SiOCH, modeled as methylated amorphous SiO₂ with 2.8 Si-CH₃ and 1.4 OH per nm², reaction C4H12NSi* + NH3 → C4H14N2Si + H* at a full inhibitor layer of bis(dimethylamino)dimethylsilane (bound by SiMe2(NMe2)2 + H* → SiC4H12N* + C2H7N; 0.7 per nm²), 1.45 nm² periodic slab model by r²SCAN+rVV10 (remark: one patch of a glass that a learned potential made; the slab may have a lower form) → length of the new H-O bond in the product 0.96 Å
amorphous Al₂O₃ with 7.2 OH/nm², reaction C3H9Si* + H2 → C3H10Si + H* at a full inhibitor layer of (diethylamino)trimethylsilane (bound by SiMe3(NEt2) + H* → SiC3H9* + C4H11N; 2.7 per nm²), 1.11 nm² periodic slab model by r²SCAN+rVV10 (remark: one patch of a glass that a learned potential made; the slab has a lower form) → length of the new H-O bond in the product 0.96 Å